Calculated properties

Task: estimate the r2SCAN on HSE06 geometries result for a N vacancy defect neighboring a Li-on-Al substitution in wurtzite AlN (P6_3mc) (charge -2, spin 1/2, about Cs symmetry, nucleus: Al with 4 N at 1.86 to 1.91 Å, 5.86 Å from the atom with the most spin, mean of 2 alike).
Answer: quadrupole coupling constant CQ(²⁷Al) -3.27 MHz and integrated spin magnetization in the atom's Voronoi volume 0.009 electrons

Q: What does HSE06 give for Ta on Al's site in α-Al2O3 (R-3c) (charge -1, spin 3/2, about C3 symmetry, nucleus: Al with 6 O at 1.87 to 1.99 Å, 2.69 Å from the atom with the most spin)?
A: The quadrupole coupling constant CQ(²⁷Al) is 1.83 MHz, the quadrupolar asymmetry parameter ηQ is 0.00, the integrated spin magnetization in the atom's Voronoi volume is 0.020 electrons, the Ns↑ − Ns↓ in the atom's PAW sphere is -0.001 electrons, the p-orbital spin population in the atom's PAW sphere is 0.002 electrons and the d-orbital spin population in the atom's PAW sphere is 0.005 electrons.